DFT results

CCSD(T)//ωB97X-D3(BJ) gives the reaction MoO<sub>2</sub>ClBr(g) → MoOClBr(g) + O(g) (remark: not checked against measurements; some of this molecule's thresholds have a large triples correction) a bond dissociation energy at 0 K of 6.16 eV.
r²SCAN-D4//ωB97X-D3(BJ) gives the unimolecular gas-phase decomposition of MoCl(CO)<sub>3</sub> to MoCl(CO)<sub>2</sub> + CO (remark: not checked against measurements; a ground state's spin is unsure) a bond dissociation energy at 0 K of 2.15 eV.
ωB97M-V//ωB97X-D3(BJ) gives the gas-phase dissociation Ir(EtCp)2 → Ir(EtCp) + EtCp (remark: not checked against measurements) a bond dissociation energy at 0 K of 4.64 eV.
PBE0-D3(BJ)//ωB97X-D3(BJ) predicts that the gas-phase dissociation InMe(vinyl) → In(vinyl) + CH3 (remark: not checked against measurements) has a bond dissociation energy at 0 K of 1.09 eV.